compound  case  method  remark  result
cleavage of CH<sub>3</sub>CH<sub>2</sub>CH<sub>3</sub>* into CH<sub>3</sub>CH<sub>2</sub>CH<sub>2</sub>* + H* on a D0₂₃ ZrAl<sub>3</sub>(110) slab terminated by Al  -  harmonic transition-state theory on r2SCAN+rVV10//rev-vdW-DF2  the same calculation in rev-vdW-DF2 missed its lab check on barriers  decadic logarithm of the forward rate coefficient in s⁻¹ at 200 °C -1.4; decadic logarithm of the forward rate coefficient in s⁻¹ at 300 °C 0.9; decadic logarithm of the forward rate coefficient in s⁻¹ at 400 °C 2.5; log10 of the site-normalized backward rate constant in s⁻¹ at unit coverages, 300 °C 2.5; log10 of the reaction probability per gas-surface collision at 300 °C -11.9
the reaction CH3CH2OH* → CH3CHOH* + H* on Ir(111) precovered with 1.9 (Cp) per nm²  1.61 nm² cell  rev-vdW-DF2  this method missed its lab check on clean surfaces' barriers; the layer has a lower arrangement that the search missed  activation energy (E<sub>a</sub>) relative to the adsorbed reactant state 0.70 eV; reverse E<sub>a</sub> relative to isolated adsorbed products 0.92 eV
the reaction SiH3CH3* → CH3* + SiH3* on Si-terminated tetragonal MoSi2(112) precovered with 8.1 Cl per nm²  1.24 nm² cell  r2SCAN+rVV10//rev-vdW-DF2  the same calculation in rev-vdW-DF2 missed its lab check on clean surfaces' barriers; the surface itself rearranges; the layer rearranges into a higher form than its reference, and a lower one may exist; the layer has a lower arrangement that the search missed; may include a further rebuilding of the surface  reverse E<sub>a</sub> relative to isolated adsorbed products 1.57 eV
the gas-phase ion-pair formation e⁻ + W(CO)4(NCMe) → W(CO)4⁻ + MeCN⁺ + e⁻  NCMe: acetonitrile  ωB97M-V//ωB97X-D3(BJ)  not checked against measurements  thermochemical onset at 0 K 11.67 eV